First-principles data

Crystal & Case & Theory & Remark & Result \\
\hline
amorphous SiO2 with 4.1 OH/nm² & bis(cyclopentadienyl)ruthenium adsorbed on a full inhibitor layer of (dimethylamino)trimethylsilane (bound by SiMe3(NMe2) + H* → SiC3H9* + C2H7N; 2.8 per nm²), less one molecule per cell,, A = 1.45 nm², P = 10 Pa & transition-state theory on HSE06-D3(BJ)//r2SCAN+rVV10 & not checked against measurements; one patch of a glass that a learned potential made; the slab has a lower form; with estimated vibrations & log10 of the equilibrium fractional coverage by the intact molecule at 250 °C, ignoring reactions -5.7 \\
clean (111) surface of copper & (tert-butyl)(dimethylamino)dimethylsilane adsorbed, A = 0.88 nm², P = 10 Pa & transition-state theory on rev-vdW-DF2//r2SCAN+rVV10 & this method missed its lab check on desorption & log10 of the equilibrium fractional coverage by the intact molecule at 250 °C, ignoring reactions -7.0 \\
amorphous Al2O3 with 7.2 OH/nm² & trimethylaluminium adsorbed on a full inhibitor layer of acetic acid (bound by AcOH + OH* → C2H3O2* + H2O; 5.4 per nm²), less one molecule per cell,, A = 1.11 nm², P = 10 Pa & transition-state theory on ωB97M-V//r2SCAN+rVV10 & not checked against measurements; one patch of a glass that a learned potential made; the reference layer relaxed to a lower form; the slab has a lower form; with estimated vibrations & log10 of the equilibrium fractional coverage by the intact molecule at 250 °C, ignoring reactions -0.6 \\
amorphous HfO2 with 6.7 OH/nm² & HfCl4 adsorbed on a full inhibitor layer of 3-hexyne (bound by hexyne + H* → C6H11*; 2.5 per nm²), less one molecule per cell,, A = 1.19 nm², P = 10 Pa & transition-state theory on HSE06-D3(BJ)//r2SCAN+rVV10 & not checked against measurements; one patch of a glass that a learned potential made; with estimated vibrations & log10 of the equilibrium fractional coverage by the intact molecule at 250 °C, ignoring reactions 0.0 \\
(3 NH2 + 1 NH3) per 4 top Al atoms on AlN(0001) & tetraisopropoxohafnium adsorbed, A = 1.00 nm², P = 10 Pa & transition-state theory on ωB97M-V//r2SCAN+rVV10 & not checked against measurements; crowded by its periodic images; the polar slab has an unscreened field & log10 of the equilibrium fractional coverage by the intact molecule at 250 °C, ignoring reactions -2.5 \\
a-Si3N4 slab terminated by NH2 (4.3 nm⁻²) and NH (4.3 nm⁻²) & (1-ethyl-1,4-cyclohexadiene)(ethylbenzene)ruthenium adsorbed on a full inhibitor layer of acetylacetone (enol) (bound by Hacac + NH2* → C5H7O2* + NH3; 3.4 per nm²), A = 1.16 nm², P = 10 Pa & transition-state theory on HSE06-D3(BJ)//r2SCAN+rVV10 & not checked against measurements; crowded by its periodic images; one patch of a glass that a learned potential made; the slab has a lower form; with estimated vibrations & log10 of the equilibrium fractional coverage by the intact molecule at 250 °C, ignoring reactions -7.1 \\
pristine TiN(100) & MoF6 adsorbed on a full inhibitor layer of butanal (bound by butanal → C4H7O* + ½ H2; 5.6 per nm²), A = 1.78 nm², P = 10 Pa & transition-state theory on r2SCAN+rVV10 & not checked against measurements; it binds more strongly between the inhibitors; the adsorbed precursor is ionized, so this holds only at about one per cell; with estimated vibrations & log10 of the equilibrium fractional coverage by the intact molecule at 400 °C, ignoring reactions -2.3 \\
clean (110) surface of tungsten & tetrakis(tert-butoxo)hafnium adsorbed on a full inhibitor layer of bis(dimethylamino)dimethylsilane (bound by SiMe2(NMe2)2 → SiC4H12N* + C2H6N*; 1.3 per nm²), less one molecule per cell,, A = 1.48 nm², P = 10 Pa & transition-state theory on optB88-vdW//r2SCAN+rVV10 & not checked against measurements; crowded by its periodic images; with estimated vibrations & log10 of the equilibrium fractional coverage by the intact molecule at 250 °C, ignoring reactions -8.5 \\
clean TiSi2(001) with the C54 structure & tricarbonyl(trimethylenemethane)ruthenium adsorbed on a full inhibitor layer of butanethiol (bound by BuSH → C4H9S* + H*; 5.1 per nm²), less one molecule per cell,, A = 1.57 nm², P = 10 Pa & transition-state theory on optB88-vdW//r2SCAN+rVV10 & not checked against measurements; the slab has a lower form; with estimated vibrations & log10 of the equilibrium fractional coverage by the intact molecule at 250 °C, ignoring reactions -7.6 \\
W native oxide, modeled as a-WO3 with 4.1 OH/nm² & (cyclopentadienyl)trimethoxohafnium adsorbed, A = 1.46 nm², P = 10 Pa & transition-state theory on rev-vdW-DF2//r2SCAN+rVV10 & not checked against measurements; a structure isn't fully relaxed; one patch of a glass that a learned potential made; the adsorbed molecule has a nearly broken bond & log10 of the equilibrium fractional coverage by the intact molecule at 250 °C, ignoring reactions -4.3 \\
clean (0001) surface of ruthenium & HfCl4 adsorbed on a full inhibitor layer of trichloro(propyl)silane (bound by Si(nPr)Cl3 → SiC3H7Cl* + 2 Cl*; 1.3 per nm²), A = 1.57 nm², P = 10 Pa & transition-state theory on rev-vdW-DF2//r2SCAN+rVV10 & not checked against measurements; the inhibitors move aside, over an unknown barrier; with estimated vibrations & log10 of the equilibrium fractional coverage by the intact molecule at 250 °C, ignoring reactions 0.0 \\
amorphous Ta2O5 with 4.7 OH/nm² & H2O adsorbed on a full inhibitor layer of acetic acid (bound by AcOH + OH* → C2H3O2* + H2O; 3.9 per nm²), A = 1.27 nm², P = 10 Pa & transition-state theory on optB88-vdW//r2SCAN+rVV10 & r2SCAN+rVV10 missed its lab check on layers' densities and losses; includes a rearrangement of the surface; one patch of a glass that a learned potential made; the reference surface relaxed to a lower form; the slab has a lower form & log10 of the equilibrium fractional coverage by the intact molecule at 250 °C, ignoring reactions -2.8 \\
clean (110) surface of molybdenum & MoO2Cl2 adsorbed on a full inhibitor layer of 1,2,4-triazole (bound by triazole → C2H3N3*; 2.6 per nm²), A = 1.54 nm², P = 10 Pa & transition-state theory on r2SCAN+rVV10 & not checked against measurements; with estimated vibrations & log10 of the equilibrium fractional coverage by the intact molecule at 400 °C, ignoring reactions 0.0 \\
bare NiSi(010) surface, indexed in Pnma with b as the shortest axis & HfCl4 adsorbed, A = 1.13 nm², P = 10 Pa & transition-state theory on rev-vdW-DF2//r2SCAN+rVV10 & not checked against measurements; includes a rearrangement of the surface; the slab has a lower form & log10 of the equilibrium fractional coverage by the intact molecule at 250 °C, ignoring reactions 0.0 \\
hydroxylated m-ZrO2(-111), bridging OH coverage 4.5 nm⁻² & tetrakis(dimethylamido)hafnium adsorbed on a full inhibitor layer of acetic acid (bound by AcOH + OH* → C2H3O2* + H2O; 4.5 per nm²), less one molecule per cell,, A = 1.33 nm², P = 10 Pa & transition-state theory on rev-vdW-DF2//r2SCAN+rVV10 & not checked against measurements; with estimated vibrations & log10 of the equilibrium fractional coverage by the intact molecule at 250 °C, ignoring reactions -14.4 \\